DFT results

formula	space group	method	remark	result
Ti2GaSi3	Amm2	r²SCAN	-	shortest Si–Si distance 2.41 Å; dNN(Ga–Si) 2.53 Å; dNN(Ti–Si) 2.59 Å
O3RuSr	P63mc, hexagonal	r²SCAN	elastically unstable	C11 119 GPa; C12 42.0 GPa; C13 15.8 GPa; C33 277 GPa; C44 -2.0 GPa
C20H24F6N6O2Si	P-1, triclinic	r²SCAN+rVV10	-	pressure coefficient of the band gap dE_g/dP -59.1 meV/GPa; calculated band-gap deformation potential dE_g/d ln V 1.05 eV; calculated hydrostatic deformation potential of the lowest direct gap (dE/d ln V) 0.85 eV; bulk modulus B 17.8 GPa
AgAs2CsSi	Cmme, orthorhombic	r²SCAN+rVV10	-	ΔHf -0.36 eV atom⁻¹
SrAcCuO4	Cmcm	r²SCAN	-	a-axis hole mass mh,a 0.29 m_0; hole eff. mass (c direction) 0.30 m_0
Au5Ge3Sr2	Ibam, orthorhombic	r²SCAN	-	electronic density of states at the Fermi level N(EF) 0.34 per eV per atom
As2O8SbTl	P-3, trigonal	r²SCAN	-	ΔHf -1.33 eV atom⁻¹
Sr2ScWO6	P21/c	r²SCAN+U	-	effective mass of electrons 0.89 m_0